Computed values

amorphous SiO$_{2}$ surface with 1.4 free OH/nm², etch step (*O)3SiF + HF(g) → (*O)2SiF2 + *OH (HF breaking the Si-O back bond), Si site with initial bond lengths Si-F 1.58 Å and Si-O 1.63, 1.63, 1.65 Å, breaking the 1.65 Å bond, 1.45 nm² cell by r²SCAN+rVV10 (remark: one patch of a glass that a learned potential made; one site of one small amorphous model; other bonds change too; the surface is metastable, as it has a lower form; charges from the smooth valence density) => Bader charge of the reacting Si atom at the transition state 3.25 e, Bader charge of the reacting O atom at the transition state -1.54 e, Bader charge of the reacting F atom at the transition state -0.79 e, Bader charge of the reacting H atom at the transition state 0.70 e